We ran a symmetry test for polarity (on r²SCAN+rVV10's structure) on SbI3Br2Cl6 [P-1] and found that its ideal polarisation reversal field is 0.0 MV/cm.

We ran a switching path on monoclinic Cd(OH)2 [P2_1, no. 4] and found that its ideal polarisation reversal field is 46.2 MV/cm.

We ran a symmetry test for polarity (on r²SCAN's structure) on monoclinic PbAlF5 [P2_1/m, no. 11] and found that its ideal polarisation reversal field is 0.0 MV/cm.

When monoclinic TlCl3 [C2/m, no. 12] is calculated with a symmetry test for polarity (on r²SCAN+rVV10's structure), the ideal polarisation reversal field is 0.0 MV/cm.